BaSr3Mg2Sb2As2 (Cm) | MACE-MPA-0 (machine-learned potential) | polycrystalline transverse sound velocity: 2.088 km/s | Debye temperature derived from elastic moduli: 216.0 K
Ru4AlGe3 (Im-3m) | PET-OMAD-S (machine-learned potential) | polycrystalline transverse sound velocity: 3.011 km/s | Debye temperature derived from elastic moduli: 423.4 K
BeZnCd4Te6 (Cm) | HSE06 | polycrystalline transverse sound velocity: 1.821 km/s | Debye temperature derived from elastic moduli: 191.8 K
Y3BiSe4F4 (P3m1) | rVV10 | polycrystalline transverse sound velocity: 2.360 km/s | Debye temperature derived from elastic moduli: 289.5 K
CdTa2O6 (cadmium metatantalate) (C2/m) | PBEsol | polycrystalline transverse sound velocity: 2.484 km/s | Debye temperature derived from elastic moduli: 349.7 K
Ga4In2N2SbAs3 (P1) | PBEsol | polycrystalline transverse sound velocity: 2.626 km/s | Debye temperature derived from elastic moduli: 317.6 K
B5P2As2Sb (Imm2) | PBEsol | polycrystalline transverse sound velocity: 5.181 km/s | Debye temperature derived from elastic moduli: 712.0 K
Ra2MgCaSe4 (P2/m) | PBEsol | polycrystalline transverse sound velocity: 1.972 km/s | Debye temperature derived from elastic moduli: 210.8 K
CuHg2BSe2S2 (Pmn2_1) | r2SCAN | polycrystalline transverse sound velocity: 1.936 km/s | Debye temperature derived from elastic moduli: 234.6 K
Ga6AlN7 (R3m) | PBEsol | polycrystalline transverse sound velocity: 4.327 km/s | Debye temperature derived from elastic moduli: 639.2 K
ZnHfS2O (Cc) | PBEsol | polycrystalline transverse sound velocity: 2.712 km/s | Debye temperature derived from elastic moduli: 351.1 K
CsK2Ac3Te6 (C2/m) | PET-MAD-S 1.6 (machine-learned potential) | polycrystalline transverse sound velocity: 1.705 km/s | Debye temperature derived from elastic moduli: 161.2 K
PtZn2Cu (Cmmm) | HSE06 | polycrystalline transverse sound velocity: 2.059 km/s | Debye temperature derived from elastic moduli: 287.3 K
SrCa3Hg8 (Cm) | PET-OMAD-S (machine-learned potential) | polycrystalline transverse sound velocity: 1.308 km/s | Debye temperature derived from elastic moduli: 149.0 K
Cs2AcLaSeS3 (Pm) | PET-MAD-S 1.6 (machine-learned potential) | polycrystalline transverse sound velocity: 2.232 km/s | Debye temperature derived from elastic moduli: 226.7 K
Hf4PbGeAs6 (I-42m) | MACE-MPA-0 (machine-learned potential) | polycrystalline transverse sound velocity: 2.316 km/s | Debye temperature derived from elastic moduli: 285.3 K